{"formula": "surface decomposition of Mo(OH)* to Mo* + OH* over Mo(110)", "xc": "rev-vdW-DF2", "remark": "this method puts whole depositions too far uphill", "ΔE_rxn (species adsorbed separately) [eV]": -0.37}
{"formula": "amorphous InGaZnO4 with 6.9×10¹⁴ OH/cm²", "case": "reaction O-H* + HfCl4 → O-HfCl3* + HCl at a full inhibitor layer of aniline (bound by aniline + OH* → C6H6N* + H2O; 4.3 per nm²), lateral cell area: 1.16 nm²", "xc": "HSE06-D3(BJ)//r²SCAN+rVV10", "remark": "not checked against measurements; one patch of a glass that a learned potential made; the slab has a lower form", "energy of the separated products relative to the separated reactants [eV]": 0.15}